First-principles data

Formula; Space group; Functional; Result
Sc2NiPt; Fm-3m; PBEsol, quasi-harmonic to first order; "orientationally averaged linear TEC α at T = 300 K (GGA-PBEsol) 12.9 ppm/K; DFT-PBEsol average linear TEC in the range 300–1000 K 13.4 ppm/K; PBEsol Grüneisen parameter γ at 300 K 2.12"
CaMg9O10; Pmmm; PBEsol, quasi-harmonic to first order; "orientationally averaged linear TEC α at T = 300 K (GGA-PBEsol) 12.2 ppm/K; DFT-PBEsol average linear TEC in the range 300–1000 K 14.4 ppm/K; PBEsol Grüneisen parameter γ at 300 K 1.64"
Li2HfTeO6; R3; PBEsol, quasi-harmonic to first order; "orientationally averaged linear TEC α at T = 300 K (GGA-PBEsol) 10.8 ppm/K; DFT-PBEsol average linear TEC in the range 300–1000 K 13.0 ppm/K; PBEsol Grüneisen parameter γ at 300 K 1.41; (∂P/∂T)_V at 300 K from PBEsol 4.10 MPa/K"